Computed values

Task: estimate the ωB97X-D3(BJ) result for gaseous ZrCl4(AsH3)⁻ (doublet, anion of: (arsine)tetrachlorozirconium).
Answer: highest Hirshfeld spin population on one Cl atom 0.07 and Hirshfeld spin population on the arsine ligand 0.07

Task: estimate the rev-vdW-DF2//r²SCAN+rVV10 result for the reaction [C2H5O]* + MoF6 → F* + [C2H5O]MoF5 at a full inhibitor layer of ethanol (bound by EtOH → C2H5O* + ½ H2; 6.7 per nm²) on bare TiN(100) (1.78 nm² cell) (remark: not checked against measurements; other bonds change too).
Answer: reaction energy (from the separated reactants to the adsorbed products) -0.71 eV and reaction energy (from the separated reactants to the separated products) -0.21 eV